First-principles data

DFT (r2SCAN) gives an O atom (bonded to 4 In; 3.86 Å from the defect) at interstitial H (charge -1; as a hydroxyl; nearest metals In at 2.3 Å, In at 2.6 Å, In at 2.7 Å, In at 2.9 Å and In at 3.0 Å) in am-In2O3 (remark: not checked against measurements; a learned potential made the glass; metals trap two of the electrons, and in HSE06 such forms are almost never as stable as charge +1; includes a lasting rearrangement of the glass; without the cell's charged background, about 0.2 eV higher per unit of positive charge; with the core hole its sign may differ) an O 1s BE shift (initial state only) vs. mean O BE of the defect-free film of 0.14 eV and an initial-state oxygen 1s core-electron binding energy minus that of the same atom without the defect of 0.14 eV.
DFT (r2SCAN) gives Rh substituting for Sn (Rh_Sn) in rutile tin(IV) oxide (net spin 1 μB at charge 0 and 0 μB at charge -1) (remark: such values missed their lab check) a PL FWHM (0 K, hole capture, initial charge -1) of 0.47 eV.
rev-vdW-DF2 predicts that CH3CH2OH adsorbed on Mo(110) precovered with 8.9 Cl per nm² (1.12 nm² cell) (remark: this method missed its lab check on clean surfaces; it binds differently on the clean surface) has a change in E_ads with respect to the pristine surface (positive = less strongly bound) of 0.67 eV.
RPBE//r2SCAN+rVV10 gives the reaction Ti(NMe2)4 → Ti(NMe2)3* + NMe2* (dissociative adsorption) on Ag(111) clean surface (1.15 nm² cell) (remark: not checked against measurements) an energy of adsorption before reaction, with negative values for bound states of 1.56 eV and an energy of reaction, from isolated reactants to product of 2.49 eV.
r2SCAN+rVV10 gives a 3-atom Re cluster on bare GaAs(110) (lowest heaped or upright form) (remark: an atom lies within the surface) a shortest intracluster Re–Re distance of 2.24 Å, a minimum distance to surface As atoms of 2.43 Å, a net atomic charge summed over the cluster, Bader method of 0.25 e, a Hirshfeld-partitioned net spin moment on the supported cluster of 0.6 Bohr magnetons and an energy to detach the cluster from the support with its shape held frozen (positive if bound) of 8.98 eV.
DFT (r2SCAN) predicts that nickel interstitial in amorphous ZrSiO4 (charge +1, mean over cells' lowest sites) (remark: a learned potential made the glass) has a Bader charge of Ni of 0.81 e and a net magnetic moment (spin) of 1 Bohr magnetons.
DFT (r2SCAN) predicts that an In atom (bonded to 6 O at 2.12 to 2.42 Å) in non-crystalline In-Zn oxide of metal composition In:Zn = 2:1 (defect-free, quenched sample 8) (remark: such values missed their lab check, which had only other elements; a learned potential made the glass) has an indium-115 quadrupolar coupling C_Q of 110 MHz and an electric field gradient asymmetry parameter of 0.86.
r2SCAN+rVV10 predicts that the reaction Si-C + CH3OH → Si-OCH3 + H-C of one molecule with one Si-C bond in organosilicate glass (SiCOH) with 25% of the bridging O atoms replaced by CH2 (Si32C16O48H32 supercell) (at one 1.84 Å bond picked for a low product, with the attacked Si bonded to 3 O and 1 C, and the leaving C to 2 H and 2 Si at angles of 106°, 111° and 117° to the bond) (remark: the glass is a bond-switching model) has a ZPE(pre-reaction complex) − ZPE(free molecule) − ZPE(empty glass) of 0.04 eV, a ZPE(TS) − ZPE(free gas) − ZPE(empty glass) of -0.06 eV and a ZPE correction to ΔE_rxn (relative to the separated gas molecule and glass) of 0.06 eV.
HISS gives a V_O–NH complex near the a-Al2O3/β-Ga2O3(-201) interface (1.1 Å into the β-Ga2O3 from interface 1) (remark: one site in one model; the passivant doesn't stay bonded at the defect; includes a wider rearrangement of the stack; not checked against measurements) a NH binding energy (positive = bound) vs. the free radical, charge state +2 before and after of 3.76 eV, a NH binding energy (positive = bound) vs. the free radical, charge state +1 before and after of 4.41 eV and a binding energy (positive if bound) relative to a free NH radical (Fermi level at the VBM of β-Ga2O3) of 3.76 eV.
PBEsol on HSE06 geometries gives a defect pair of Ca substituting for Hf and S substituting for O (Ca_Hf–S_O) in monoclinic hafnium(IV) oxide in P21/c, No. 14 (charge -1, spin 1/2, on the O site with 3 Hf at a mean 2.08 Å, about C1 symmetry, nucleus: O with 3 Hf at 2.08 to 2.15 Å, 2.57 Å from the atom with the most spin) (remark: this charge is never the stable one) an isotropic part of the ¹⁷O hyperfine tensor of -5.79 MHz, an anisotropic part b of the ¹⁷O hyperfine interaction (A∥ = a_iso + 2b) of -5.93 MHz and an integrated spin magnetization in the atom's Voronoi volume of 0.038 electrons.
r2SCAN ΔSCF on r2SCAN+rVV10 geometries predicts that a surface Ti atom (bonded to 5 O, and to Si of the adsorbate; 1.2 Å below the adsorbate-free surface's top heavy atom) beside the adsorbed product of the step Si2Cl6 → SiCl3* + SiCl3* (SiCl3 = trichlorosilyl) on clean rutile-TiO2(110) slab (coverage 0.87 per nm²) (remark: its lab check passed, but had no case like this; its calibration, in a metal, may not carry over; the product may have lower forms; less sure for a transition metal in a compound) has a BE(Ti 2p3/2) relative to E_vac of the surface prior to adsorption (single-line experimental calibration) of 463.26 eV.
r2SCAN+rVV10 gives Si(OEt)4 adsorbed on a free monolayer of WSe2 (coverage 0.66 per nm², intact) an E_def,surf of 0.00 eV, an adsorbate distortion energy of 0.09 eV, an interaction energy between the deformed adsorbate and the deformed surface of -0.79 eV and a dispersion component of the adsorption energy from the nonlocal correlation functional of -0.60 eV.
PBEsol on r2SCAN geometries gives vacancy-assisted Rh migration in Ti2AlN in P63/mmc, No. 194 (on Al's site, paired with a vacancy of Al) (remark: not checked against measurements) a solute–vacancy binding energy (positive = attractive) of -0.05 eV.
DFT (PBEsol) predicts that the band of the bend of SiH bonded to three Si (4 modes per cell) at the reacting site after the step SiH2Cl2(g) → SiH2Cl* + Cl* (at two bonded surface atoms (bare Si and bare Ge)) on (110)-oriented silicon with hydrogen surface termination outside the reaction site (1.3 nm² cell) (remark: not checked against measurements; the product may have lower forms) has an infrared band strength per cell for out-of-plane polarisation of 1.0 km/mol.
PBEsol at r2SCAN's lattice gives a defect pair of Al substituting for Si and a C vacancy (Al_Si–V_C) in 4H-carborundum (4H polytype, charge -1, Cs symmetry, local vibrational mode: the only one, mostly of atoms other than the defect's Al, in a phonon gap) (remark: its lab check passed, but had no case like this; the ground state's spin is unsure) a harmonic vibrational frequency of 686 1/cm.
r2SCAN with a full core hole gives an O atom (neighbours Ga at 1.84 Å (which has 4 O), In at 2.19 Å (5 O), In at 2.44 Å (5 O), In at 2.44 Å (6 O); 2.33 Å from the defect) at an O vacancy (charge 0; the missing O was bonded to 2 In and 2 Ga; nearest metals Ga at 1.6 Å, In at 2.1 Å, Ga at 2.2 Å, In at 2.4 Å and Ga at 3.4 Å) in non-crystalline In-Ga oxide of metal composition In:Ga = 2:1 (1 eV broadening, energy scale calibrated to ZnO's measured peak) (remark: not checked against measurements; a learned potential made the glass; the structure isn't a minimum in HSE06) a σ_peak (O K-edge absorption, 1st of 3 peaks) of 0.93 Mb, an O K-edge XAS peak cross-section (peak 2 of 3) of 0.88 Mb and an absolute height of the 3rd of 3 oxygen K-edge absorption peaks of 0.41 Mb.